Rh6NiPt (Cmmm) / PET-OMat-S (machine-learned potential) / S-wave velocity of the polycrystalline material 3.131 km/s / elastic Debye temperature θ$_D$ 431.6 K
Co3GaAl2In (C2/m) / SevenNet-l3i5 (machine-learned potential) / S-wave velocity of the polycrystalline material 2.845 km/s / elastic Debye temperature θ$_D$ 392.1 K